Hf₂S₄Br₃Cl in P1, #1 was studied in SevenNet-0+D3(BJ) (machine-learned potential), where its enthalpy of formation equals -1.42 eV per atom. zirconium vanadium carbide (ZrVC) in I4̄2d, #122 was studied in PET-MAD-S 1.6 (machine-learned potential) (remark: without LO-TO splitting), where its top zone-centre optical mode equals 675 cm-1. Within DFT-PBEsol, Sn₅MgS₄Te₂ in P3m1, #156 (at the lattice parameters of Cd₅MgS₄Te₂) (remark: without LO-TO splitting) is found to have a top zone-centre optical mode of 345 cm-1. Within DFT-r2SCAN, barium strontium magnesium antimonide (BaSr₃Mg₂Sb₄) in Cm, #8 is found to have a low-frequency dielectric constant of 14.5.